Simulation summary

RPBE predicts that the (110) surface of Fe4Co in I4/mmm (remark: on (110), next to Fe) has a final-state energy EFS for H2 dissociation (adjacent fragments, RPBE) of -1.07 eV.
RPBE predicts that the antiperovskite ZnMn3N (100) surface (remark: on the MnZn side of (100), next to Mn) has a final-state energy EFS for H2 dissociation (adjacent fragments, RPBE) of 0.01 eV.
RPBE predicts that the Al8Mg3Na (0001) surface in P3m1 (remark: on the first side of (0001), nearest to Al) has a final-state energy EFS for H2 dissociation (adjacent fragments, RPBE) of 0.17 eV.
RPBE gives the one-dimensional long-period superstructure Cu3Pd (117) surface in P4/mmm (remark: on (117), next to Cu and Pd) a final-state energy EFS for H2 dissociation (adjacent fragments, RPBE) of -0.29 eV.
RPBE predicts that the InSc4N3 (0001) surface in P63/mmc (remark: on the Sc side of (0001), next to Sc) has a final-state energy EFS for H2 dissociation (adjacent fragments, RPBE) of -2.64 eV.
RPBE predicts that the In4Pt4Y (0001) surface in P63/mmc (remark: on (0001), next to Pt) has a final-state energy EFS for H2 dissociation (adjacent fragments, RPBE) of 0.20 eV.
RPBE gives the Au2NbTa2 (001) surface in I4/mmm (remark: on (001), next to Au and Ta) a final-state energy EFS for H2 dissociation (adjacent fragments, RPBE) of 0.00 eV.
RPBE predicts that the (110) surface of SrCd in Pm-3m (remark: on (110), next to Cd and Sr) has a final-state energy EFS for H2 dissociation (adjacent fragments, RPBE) of -0.32 eV.
RPBE predicts that the NbZr2B6 (10-13) surface in P6/mmm (remark: on (10−13), next to B, Nb and Zr) has a final-state energy EFS for H2 dissociation (adjacent fragments, RPBE) of -1.18 eV.
RPBE predicts that the CuLuO2 (01-12) surface in R-3m (remark: on (01−12), next to Cu, Lu and O) has a final-state energy EFS for H2 dissociation (adjacent fragments, RPBE) of 0.53 eV.
RPBE predicts that the (001) surface of WAl in P4/nmm (remark: on (001), next to W) has a final-state energy EFS for H2 dissociation (adjacent fragments, RPBE) of 0.47 eV.
RPBE gives the tau-boride Co21Ti2B6 (111) surface (remark: on the Co side of (111), next to Co) a final-state energy EFS for H2 dissociation (adjacent fragments, RPBE) of -0.75 eV.